## Si dangling bond (backed by two C and one O) with added H near the interface of SiO2 on 3C-SiC(001), 0.8 Å into the 3C-SiC from interface 1
DFT (r2SCAN) results
remark: one site in one model; a lower structure may be missing; the same calculation in HSE06 missed its lab check
passivation reaction energy (negative if exothermic) exchanging atoms with H2 molecules (Fermi level at mid-gap of 3C-SiC): -0.68 eV

## oxygen-vacancy–hydrogen complex near the interface of m-HfO2(001) grown on a-SiO2, interface 1, 0.7 Å deep in the monoclinic HfO2
hybrid DFT (HSE06) results
remark: one site in one model; the defect moves or rebonds away from this site; the passivant doesn't stay bonded at the defect; includes a wider rearrangement of the stack; its depth differs with its charge; not checked against measurements
passivation reaction energy (negative if exothermic) exchanging atoms with H2 molecules (Fermi level at mid-gap of monoclinic HfO2): -0.29 eV